DFT results

| compound | case | theory | remark | Fermi level above the amorphous La2O3 VBM at which charge states +3 and +2 have equal formation energy [eV] |
|---|---|---|---|---|
| oxygen vacancy with incorporated nitrogen near the interface between amorphous La2O3 and the amorphous SiO2 beneath it | 0.5 Å into the a-La2O3 from interface 1 | TASK | one site in one model; one charge is only metastable; the glass itself may hold the carrier; includes a wider rearrangement of the stack; the same calculation in HSE06 missed its lab check | -0.45 |